Calculated properties

Within transition-state theory on optB88-vdW//r2SCAN+rVV10, the reaction O-H* + HfCpCl3 → O-HfCl3* + CpH (HfCpCl3 = trichloro(cyclopentadienyl)hafnium) at a full inhibitor layer of acetic acid (bound by AcOH + OH* → C2H3O2* + H2O; 6.7 per nm²), less one molecule per cell, on a-HfO2 with a surface OH coverage of 6.7 per nm² (1.19 nm² slab cell, gas phase at 10 Pa) (remark: not checked against measurements; a lower path may exist; a surface atom is drawn up, over an unknown barrier; an unconfirmed saddle; one patch of a glass that a learned potential made; the top may be a constrained point on the way into the layer; with estimated vibrations) is found to have an Arrhenius activation energy at 250 °C, relative to the adsorbed state of 1.73 eV, a log10 of the rate constant from the adsorbed state in s⁻¹ at 250 °C of -3.6, a log10 of the backward rate constant (s⁻¹) at 250 °C of 0.9 and a log10 γ (γ = reaction probability per collision) at 250 °C of -10.2.